Computed values

Task: estimate the HSE06 ΔSCF on r2SCAN geometries result for an In atom (neighbours O at 2.03, 2.15, 2.16, 2.31 and 2.36 Å; H at 1.82 Å; nearest metal Zn at 2.98 Å; 1.82 Å from the defect) at interstitial H (charge -1; as H on metal; nearest metals In at 1.8 Å, In at 2.6 Å, In at 2.7 Å, In at 3.0 Å and In at 3.1 Å) in amorphous In-Zn oxide (In:Zn = 5:1) (remark: not checked against measurements; a learned potential made the glass; usually not the lowest form at this charge; without the cell's charged background, about 0.2 eV higher per unit of positive charge).
Answer: In 3d core-level binding energy shift relative to the In average in the defect-free film -0.60 eV

Task: estimate the HSE06 ΔSCF on r2SCAN geometries result for an In atom (with a share of the trapped electrons; neighbours O at 2.16, 2.19, 2.29 and 2.33 Å; nearest metal Ga at 2.70 Å; 4.15 Å from the defect) at interstitial H (charge -1; as a hydroxyl; nearest metals In at 2.4 Å, In at 2.5 Å, Zn at 2.6 Å, Zn at 2.8 Å and Ga at 3.1 Å) in low-density amorphous InGaZnO4 (5.24 g/cm³) (remark: not checked against measurements; a learned potential made the glass; metals trap two of the electrons, and in HSE06 such forms are almost never as stable as charge +1; includes a lasting rearrangement of the glass; without the cell's charged background, about 0.2 eV higher per unit of positive charge).
Answer: In 3d core-level binding energy shift relative to the In average in the defect-free film -0.50 eV

Q: What does HSE06 ΔSCF on r2SCAN geometries give for the O_P–V_In center in InP (charge -2, atom: In with 1 O at 2.17 Å and 3 P at 2.58 Å, 2.2 Å from the defect) (remark: such values missed their lab check, which had only other elements; one k-point can split like atoms by about 0.3 eV)?
A: The ΔE_B(In 3d) relative to the perfect crystal is -0.12 eV.

Task: estimate the r2SCAN ΔSCF result for the metal atom (of those within 4 Å) whose 1s level changes most at interstitial H (charge +1) in amorphous mixed oxide of indium, gallium and zinc in the atomic proportions 1:1:4 (remark: not checked against measurements; a learned potential made the glass; without the cell's charged background, about 0.2 eV higher per unit of positive charge; most sites include a lasting rearrangement of the glass).
Answer: In 3d XPS binding-energy shift from the element's average in the defect-free film (mean over 4 In-occupied sites) 0.42 eV, ΔE_B(In 3d) relative to the In average in the defect-free film (minimum of 4 In sites) 0.11 eV and highest indium 3d binding-energy shift among the 4 sites occupied by indium, with that element's mean in the defect-free film taken as zero 0.72 eV

Task: estimate the LAK ΔSCF on r2SCAN geometries result for an In atom (neighbours O at 2.00, 2.02, 2.13, 2.22, 2.55 and 2.57 Å; nearest metal Ga at 3.17 Å) in amorphous In-Ga oxide (In:Ga = 1:5) (defect-free, quenched sample 2) (remark: not checked against measurements; a learned potential made the glass).
Answer: In 3d core-level binding energy shift relative to the In average in the defect-free film 0.07 eV

Task: estimate the HSE06 ΔSCF on r2SCAN geometries result for an In atom (with a share of the trapped electrons; neighbours O at 2.21, 2.28, 2.32 and 2.48 Å; nearest metal Ga at 2.95 Å; 1.77 Å from the defect) at an O vacancy (charge 0; the missing O was bonded to 2 In and 2 Ga; nearest metals Ga at 1.8 Å, In at 1.8 Å, Ga at 2.2 Å, In at 2.8 Å and Ga at 3.5 Å) in amorphous In-Ga mixed oxide with a molar In-to-Ga ratio of 1:2 (remark: not checked against measurements; a learned potential made the glass; includes a lasting rearrangement of the glass).
Answer: In 3d core-level binding energy shift relative to the In average in the defect-free film -0.81 eV

Q: What does HSE06 ΔSCF on r2SCAN geometries give for an In atom (neighbours O at 2.04, 2.12, 2.23, 2.25 and 2.46 Å; H at 1.96 Å; nearest metal Ga at 3.00 Å; 1.96 Å from the defect) at interstitial H (charge -1; as H on metal; nearest metals In at 2.0 Å, In at 2.0 Å, In at 2.8 Å, In at 2.9 Å and In at 3.0 Å) in amorphous mixed oxide of indium, gallium and zinc in the atomic proportions 3:1:1 (remark: not checked against measurements; a learned potential made the glass; usually not the lowest form at this charge; includes a lasting rearrangement of the glass; without the cell's charged background, about 0.2 eV higher per unit of positive charge)?
A: The In 3d core-level binding energy shift relative to the In average in the defect-free film is -0.29 eV.

Task: estimate the r2SCAN ΔSCF result for an In atom (neighbours O at 2.13, 2.22, 2.25, 2.26 and 2.31 Å; H at 1.89 Å; nearest metal Zn at 3.15 Å; 1.89 Å from the defect) at interstitial H (charge -1; as H on metal; nearest metals In at 1.9 Å, In at 2.0 Å, In at 2.2 Å, Zn at 2.9 Å and In at 3.5 Å) in amorphous In-Ga-Zn oxide (In:Ga:Zn = 5:1:6) (remark: not checked against measurements; a learned potential made the glass; usually not the lowest form at this charge; includes a lasting rearrangement of the glass; without the cell's charged background, about 0.2 eV higher per unit of positive charge).
Answer: In 3d core-level binding energy shift relative to the In average in the defect-free film 0.13 eV

Task: estimate the LAK ΔSCF on r2SCAN geometries result for an In atom (with a share of the trapped electrons; neighbours O at 2.10, 2.19, 2.20 and 2.37 Å; nearest metal In at 2.96 Å; 2.75 Å from the defect) at interstitial H (charge -1; as a hydroxyl; nearest metals In at 2.7 Å, In at 2.8 Å, In at 2.8 Å, Ga at 2.9 Å and Zn at 3.3 Å) in amorphous mixed oxide of indium, gallium and zinc in the atomic proportions 3:1:2 (remark: not checked against measurements; a learned potential made the glass; it may ionize in a larger cell; metals trap two of the electrons, and in HSE06 such forms are almost never as stable as charge +1; without the cell's charged background, about 0.2 eV higher per unit of positive charge).
Answer: In 3d core-level binding energy shift relative to the In average in the defect-free film -0.57 eV

Task: estimate the r2SCAN ΔSCF result for an In atom (with a share of the trapped electrons; neighbours O at 2.15, 2.20, 2.31 and 2.42 Å; nearest metal In at 2.81 Å; 1.83 Å from the defect) at an O vacancy (charge 0; the missing O was bonded to 2 In and 2 Zn; nearest metals In at 1.3 Å, In at 1.8 Å, Zn at 2.3 Å, Zn at 2.7 Å and Ga at 3.5 Å) in amorphous mixed oxide of indium, gallium and zinc in the atomic proportions 2:1:1 (remark: not checked against measurements; a learned potential made the glass; includes a lasting rearrangement of the glass).
Answer: In 3d core-level binding energy shift relative to the In average in the defect-free film 0.15 eV

Q: What does r2SCAN ΔSCF give for an In atom (with a share of the trapped electrons; neighbours O at 2.10, 2.27 and 2.35 Å; H at 2.28 Å; nearest metal In at 2.92 Å; 1.86 Å from the defect) at an O vacancy holding one H (charge -1; as H on metal; the missing O was bonded to 4 In; nearest metals In at 1.9 Å, In at 2.1 Å, In at 2.3 Å, In at 2.6 Å and Zn at 3.1 Å) in amorphous In-Zn mixed oxide with a molar In-to-Zn ratio of 1:1 (remark: not checked against measurements; a learned potential made the glass; it may ionize in a larger cell; metals trap two of the electrons, and in HSE06 such forms are almost never as stable as charge +1; without the cell's charged background, about 0.2 eV higher per unit of positive charge)?
A: The In 3d core-level binding energy shift relative to the In average in the defect-free film is -0.34 eV.

Task: estimate the LAK ΔSCF on r2SCAN geometries result for a metal with a share of the trapped electrons at interstitial H (charge -1; with two electrons trapped on metals) in amorphous mixed oxide of indium, gallium and zinc in the atomic proportions 2:3:1 (remark: not checked against measurements; a learned potential made the glass; without the cell's charged background, about 0.2 eV higher per unit of positive charge; most sites may ionize in a larger cell; some sites include a lasting rearrangement of the glass; most sites are probably less stable than at charge +1).
Answer: In 3d XPS binding-energy shift from the element's average in the defect-free film (mean over 7 In-occupied sites) -0.58 eV, ΔE_B(In 3d) relative to the In average in the defect-free film (minimum of 7 In sites) -1.18 eV and highest indium 3d binding-energy shift among the 7 sites occupied by indium, with that element's mean in the defect-free film taken as zero -0.36 eV

Q: What does r2SCAN ΔSCF give for an In atom (with a share of the trapped electrons; neighbours O at 2.12, 2.18, 2.34 and 2.49 Å; nearest metal In at 2.79 Å; 3.41 Å from the defect) at interstitial H (charge -1; as a hydroxyl; nearest metals Ga at 2.4 Å, In at 2.4 Å, Ga at 2.4 Å, In at 2.7 Å and Ga at 2.7 Å) in amorphous In-Ga mixed oxide with a molar In-to-Ga ratio of 2:1 (remark: not checked against measurements; a learned potential made the glass; the structure isn't a minimum in HSE06; metals trap two of the electrons, and in HSE06 such forms are almost never as stable as charge +1; without the cell's charged background, about 0.2 eV higher per unit of positive charge)?
A: The In 3d core-level binding energy shift relative to the In average in the defect-free film is -0.18 eV.

Task: estimate the r2SCAN ΔSCF result for an In atom (neighbours O at 2.09, 2.15, 2.21, 2.30 and 2.49 Å; H at 1.75 Å; nearest metal In at 3.12 Å; 1.75 Å from the defect) at interstitial H (charge -1; as H on metal; nearest metals In at 1.8 Å, In at 2.3 Å, In at 2.5 Å, In at 2.5 Å and In at 3.2 Å) in am-In2O3 (remark: not checked against measurements; a learned potential made the glass; usually not the lowest form at this charge; without the cell's charged background, about 0.2 eV higher per unit of positive charge).
Answer: In 3d core-level binding energy shift relative to the In average in the defect-free film -0.24 eV

Task: estimate the PBEsol ΔSCF on r2SCAN geometries result for In on Si's site next to Sb on Si's site in diamond cubic Si in Fd-3m (charge 0, atom: In with 3 Si at 2.50 Å and 1 Sb at 2.74 Å, part of the defect) (remark: such values missed their lab check, which had only other elements; one k-point can split like atoms by about 0.3 eV).
Answer: In 3d BE shift referenced to the indium-on-silicon defect with charge -1 0.54 eV

Q: What does HSE06 ΔSCF on r2SCAN geometries give for an In atom (with a share of the trapped electrons; neighbours O at 2.04, 2.21, 2.39 and 2.39 Å; H at 1.89 Å; nearest metal Ga at 2.68 Å; 1.74 Å from the defect) at an O vacancy holding one H (charge -1; as H on metal; the missing O was bonded to 3 In and 1 Ga; nearest metals Ga at 1.6 Å, In at 1.7 Å, In at 2.3 Å, In at 2.5 Å and Ga at 3.7 Å) in amorphous In-Ga-Zn oxide (In:Ga:Zn = 3:2:1) (remark: not checked against measurements; a learned potential made the glass; it may ionize in a larger cell; metals trap two of the electrons, and in HSE06 such forms are almost never as stable as charge +1; without the cell's charged background, about 0.2 eV higher per unit of positive charge)?
A: The In 3d core-level binding energy shift relative to the In average in the defect-free film is -0.51 eV.

Task: estimate the r2SCAN ΔSCF result for an In atom (neighbours O at 2.04, 2.12, 2.23 and 2.28 Å; H at 1.86 Å; nearest metal Zn at 3.09 Å; 1.86 Å from the defect) at an O vacancy holding two H (charge 0; as two H on metals; the missing O was bonded to 3 In and 1 Zn; nearest metals In at 1.9 Å, In at 2.5 Å, In at 2.5 Å, Zn at 2.6 Å and In at 3.6 Å) in amorphous In-Ga-Zn oxide (In:Ga:Zn = 5:1:3) (remark: not checked against measurements; a learned potential made the glass).
Answer: In 3d core-level binding energy shift relative to the In average in the defect-free film 0.30 eV

Task: estimate the HSE06 ΔSCF on r2SCAN geometries result for an In atom (with a share of the trapped electrons; neighbours O at 2.20, 2.30 and 2.45 Å; nearest metal Ga at 3.03 Å; 2.65 Å from the defect) at interstitial H (charge -1; as a hydroxyl; nearest metals Zn at 2.4 Å, In at 2.7 Å, In at 2.8 Å, Ga at 2.8 Å and Ga at 3.0 Å) in amorphous mixed oxide of indium, gallium and zinc in the atomic proportions 1:3:2 (remark: not checked against measurements; a learned potential made the glass; it may ionize in a larger cell; metals trap two of the electrons, and in HSE06 such forms are almost never as stable as charge +1; without the cell's charged background, about 0.2 eV higher per unit of positive charge).
Answer: In 3d core-level binding energy shift relative to the In average in the defect-free film -0.71 eV

Task: estimate the HSE06 ΔSCF on r2SCAN geometries result for an In atom (with a share of the trapped electrons; neighbours O at 2.09, 2.18, 2.32, 2.57 and 2.61 Å; nearest metal Zn at 2.78 Å; 1.91 Å from the defect) at an O vacancy (charge 0; the missing O was bonded to 1 In and 2 Zn; nearest metals Zn at 1.6 Å, Zn at 1.7 Å, In at 1.9 Å, Zn at 3.0 Å and Zn at 3.0 Å) in amorphous mixed oxide of indium, gallium and zinc in the atomic proportions 1:3:6 (remark: not checked against measurements; a learned potential made the glass).
Answer: In 3d core-level binding energy shift relative to the In average in the defect-free film -0.16 eV

Task: estimate the HSE06 ΔSCF on r2SCAN geometries result for an In atom (with a share of the trapped electrons; neighbours O at 2.10, 2.24, 2.32, 2.39 and 2.43 Å; nearest metal In at 2.83 Å; 2.41 Å from the defect) at interstitial H (charge -1; as a hydroxyl; nearest metals Ga at 2.3 Å, In at 2.4 Å, In at 2.6 Å, Zn at 2.7 Å and In at 2.9 Å) in amorphous mixed oxide of indium, gallium and zinc in the atomic proportions 2:1:2 (remark: not checked against measurements; a learned potential made the glass; metals trap two of the electrons, and in HSE06 such forms are almost never as stable as charge +1; without the cell's charged background, about 0.2 eV higher per unit of positive charge).
Answer: In 3d core-level binding energy shift relative to the In average in the defect-free film -0.15 eV

Q: What does HSE06 ΔSCF on r2SCAN geometries give for an In atom (neighbours O at 2.09, 2.11, 2.19 and 2.24 Å; H at 1.85 Å; nearest metal In at 3.25 Å; 1.85 Å from the defect) at an O vacancy holding one H (charge +1; as H on metal; the missing O was bonded to 4 In; nearest metals In at 2.2 Å, In at 2.2 Å, In at 2.5 Å, In at 3.1 Å and Zn at 3.4 Å) in amorphous mixed oxide of indium, gallium and zinc in the atomic proportions 10:1:1 (remark: not checked against measurements; a learned potential made the glass; without the cell's charged background, about 0.2 eV higher per unit of positive charge)?
A: The In 3d core-level binding energy shift relative to the In average in the defect-free film is 0.22 eV.

Task: estimate the LAK ΔSCF on r2SCAN geometries result for an In atom (neighbours O at 2.12, 2.13, 2.13, 2.14, 2.34 and 2.61 Å; nearest metal Ga at 3.18 Å) in amorphous mixed oxide of indium, gallium and zinc in the atomic proportions 2:2:1 (defect-free, melt-quenched sample 1) (remark: not checked against measurements; a learned potential made the glass).
Answer: In 3d core-level binding energy shift relative to the In average in the defect-free film 0.23 eV

Q: What does HSE06 ΔSCF give for an In atom (bonded to 3 O at 2.04 to 2.13 Å and 1 N at 2.31 Å; bonded to the added N; 5.9 Å into the amorphous InGa3Zn2O8 from the interface) at an O vacancy with added N (charge +1; 6.7 Å into the amorphous InGa3Zn2O8 from the interface) in a stack of a-HfO2 on a-InGa3Zn2O8 (remark: atoms' shifts narrowly missed their lab check; one small model of the interface; includes a wider rearrangement of the stack)?
A: The In 3d binding energy shift with respect to the same atom without the defect is 0.09 eV.

Q: What does PBEsol ΔSCF on HSE06 geometries give for an In atom (bonded to 5 O at 2.04 to 2.47 Å and 1 F at 2.19 Å; bonded to the added F; at the interface) at an O vacancy with added 2 F (charge 0; 2.0 Å into the amorphous InGaZnO4 from the interface) in a stack of simulation model 2 of a non-crystalline SiO2 layer over non-crystalline InGaZnO4 (remark: atoms' shifts narrowly missed their lab check; one small model of the interface)?
A: The In 3d BE shift (reference: mean peak position inside the amorphous InGaZnO4, defect absent) is 0.31 eV, the initial-state contribution to the In 3d core-level shift relative to the mean line position inside defect-free amorphous InGaZnO4 is 0.02 eV and the In 3d final-state shift, referenced to the mean peak position in the interior of the pristine amorphous InGaZnO4 is 0.29 eV.